Calculated properties

compound & case & theory & remark & result \\
\hline
the reaction Al(CH3)3* + MoOCl4* → Al(CH3)3Cl* + MoOCl3* on Mo(110) & - & rev-vdW-DF2 & this method puts whole depositions too far uphill; a pose with a barely broken bond is lower & energy change of the surface reaction, each species adsorbed on its own 0.14 eV \\
H_i point defect near the interface of a-Hf$_{0.5}$Zr$_{0.5}$O$_{2}$ on a-SiO$_{2}$ & depth of 4.5 Å in amorphous Hf$_{0.5}$Zr$_{0.5}$O$_{2}$ from interface 1, 1 O neighbor(s) in charge state +2, 1 Hf and 1 Zr neighbor(s) in charge state -2 & r2SCAN meta-GGA & one site in one model; shallow levels aren't counted; its depth differs with its charge & stable charge state at the a-Hf$_{0.5}$Zr$_{0.5}$O$_{2}$ VBM 1 e; q at E$_{F}$ = E$_{CBM}$ of amorphous Hf$_{0.5}$Zr$_{0.5}$O$_{2}$ -1 e \\
2,4-pentanedione (enol form) adsorbed on the bare (110) surface of InP & intact molecule, surface coverage 0.68 nm^-2 & rev-vdW-DF2//r2SCAN+rVV10 & the same calculation in r2SCAN+rVV10 missed its lab check & adsorption energy, negative when adsorption is favourable -0.91 eV \\
reaction Ru(EtCp)(dmpd)* → Ru(dmpd)* + (EtCp)* on Ru(0001) precovered with 7.5 O per nm² & 1.59 nm² cell, dmpd: 2,4-dimethylpentadienyl & rev-vdW-DF2 & this method missed its lab check on clean surfaces' barriers; any barrier to entering the layer is left out; DFT didn't follow the whole path & transition-state energy referenced to the vapor-phase reactant 0.06 eV \\
free-standing fluorite-type CeO$_{2}$ (Fm-3m) nanosheet with (100) faces and 6 cation layers & with 1 adsorbed NH$_{3}$ per face in a 29 Å² surface unit cell & HSE06 on r2SCAN+rVV10 geometries & not checked against measurements; sensitive to the arrangement of H; the k-mesh can miss a band edge & two-surface average ionization energy (IE) 6.39 eV; electron affinity χ (two-surface average) 3.57 eV; calculated bandgap energy (counting any surface states) 2.82 eV \\
dissociative attachment process e + TaCl$_{5}$(C$_{2}$H$_{4}$) → Cl + TaCl$_{4}$(C$_{2}$H$_{4}$)⁻ in the gas phase & - & B2GP-PLYP-D3(BJ)//ωB97X-D3(BJ) & not checked against measurements & 0 K thermochemical threshold energy 0.35 eV \\
dissociation of adsorbed Al(N(CH$_{3}$)$_{3}$) into adsorbed Al and adsorbed N(CH$_{3}$)$_{3}$ on Al/Ir-terminated IrAl(110) & - & harmonic transition-state theory on optB88-vdW//rev-vdW-DF2 & the same calculation in rev-vdW-DF2 missed its lab check on barriers & log₁₀ of the forward rate constant k$_{f}$ (s⁻¹) at 200 °C 2.2; log₁₀ of the forward rate constant k$_{f}$ (s⁻¹) at 300 °C 4.1; log₁₀ of the forward rate constant k$_{f}$ (s⁻¹) at 400 °C 5.5; log10 of the reverse reaction rate per site in s⁻¹ at unit coverages and 300 °C 7.9 \\
m-HfO$_{2}$($\bar{1}$11) fluorinated to 18.3 F per nm² & reaction Hf* + F* + HCl(g) → HfCl* + HF(g) at a top Hf atom (originally bonded to already come out onto the surface, 6.3 Å from its site, and has 6 F), with surface reconstruction, 1.31 nm² surface cell & RPBE//r2SCAN+rVV10 & not checked against measurements; the surface has many rebuilt forms, and lower ones may exist; the surface is metastable, as it has a lower form & ΔE of ligand uptake 0.31 eV \\
low-cristobalite SiO$_{2}$ (101) facet terminated by single silanols at 4.9/nm² & N atom (in C6H19HfInN3O2; bonded to 2 C and Hf; one of 2 alike) of the adsorbed product of the step In-O-H* + Hf(NMe2)4 → In-O-Hf(NMe2)3* + HNMe2 (earlier: InMe3 binds at O-H and loses Me as CH4, then H2O replaces the grafted group's Me with OH, releasing CH4 (twice)), coverage = 0.61/nm2 & PBEsol ΔSCF on r2SCAN+rVV10 geometries & its lab check passed, but had no case like this; the product may have lower forms & E$_{B}$(N 1s) (adsorbate-free surface E$_{vac}$ = 0, calibrated to one experimental line) 403.84 eV \\
clean (100) surface of Si$_{0.5}$Ge$_{0.5}$ with a p(2×2) arrangement of buckled dimers & one impact of a neutral 25 eV Ar atom, incident along the normal, on a line that passes 0.80 Å from Ge at the top and 1.81 Å from Ge 1.5 Å below the top, slab at 0 K & RPBE on r2SCAN geometries & not checked against measurements; a longer run might end differently; one trajectory, not a mean & net impact-induced energy change after slab relaxation, counting departed species at rest and taking the unimpacted slab plus free projectile as zero 1.37 eV \\
elementary step H$_{2}$O* + Cl* → HCl* + OH* on Co(0001) & - & harmonic transition-state theory on RPBE//rev-vdW-DF2 & - & base-10 logarithm of the per-site forward rate constant in s⁻¹ at 200 °C and unit coverages 1.7; base-10 logarithm of the per-site forward rate constant in s⁻¹ at 300 °C and unit coverages 3.7; base-10 logarithm of the per-site forward rate constant in s⁻¹ at 400 °C and unit coverages 5.2; log10 of the reverse reaction rate per site in s⁻¹ at unit coverages and 300 °C 12.6 \\
gaseous (cyclopentadienyl)tris(dimethylamido)titanium (TiCp(NMe2)3) & C atom (bonded to H, 2 C and Ti; one of 5 alike), isolated-molecule calculation & r2SCAN ΔSCF on r2SCAN+rVV10 geometries & - & binding energy E$_{b}$ of the carbon 1s level with respect to the vacuum level on a scale anchored to one measured peak 289.74 eV; C 1s binding energy shift relative to C bonded to 4 H in gas-phase CH$_{4}$ -1.10 eV; ΔBE_initial(C 1s) vs. C bonded to 4 H in CH$_{4}$(g) 0.65 eV; screening contribution to the C 1s binding energy shift with respect to C bound to 4 H atoms in gaseous CH$_{4}$ -1.75 eV \\